DFT results

At the r2SCAN+rVV10 on rescaled rev-vdW-DF2 geometries level, Al in place of one Mo atom 4.6 Å below the Mo/Si-terminated tetragonal MoSi2(110) surface (remark: the same calculation in rev-vdW-DF2 missed its lab check on pure metals) shows an E_sub (Al replacing Mo, solid Al and Mo as references) of 3.51 eV.
According to r2SCAN+rVV10 on rescaled rev-vdW-DF2 geometries, the NiSi(010) slab with one As atom substituted at the Si site 5.0 Å below its Ni/Si-terminated surface (crystal axes b, a, c in order of increasing length) (remark: the same calculation in rev-vdW-DF2 missed its lab check on pure metals) has a formation energy of substitutional As at the Si site relative to AsH3(g) − 3/2 H2(g) and Si(s) of 0.06 eV.
According to BEEF-vdW on rescaled rev-vdW-DF2 geometries, the CoSi2(110) slab with one W atom substituted at the Si site 3.8 Å below its Co/Si-terminated surface (remark: the same calculation in rev-vdW-DF2 missed its lab check on pure metals) has an E_sub (W replacing Si, solid W and Si as references) of 1.08 eV.
According to BEEF-vdW on rescaled rev-vdW-DF2 geometries, substitutional Mg at a site 4.6 Å below the W(100) surface (remark: the same calculation in rev-vdW-DF2 missed its lab check on pure metals) has an E_sub (Mg replacing W, solid Mg and W as references) of 1.69 eV.